compound & space group & theory & result \\
\hline
KCdPuBr6 & No. 163 & r2SCAN+rVV10 & site moments (Pu) 4.80 μB \\
V5Co & No. 65 & r2SCAN meta-GGA & site moments (Co) 1.19 μB \\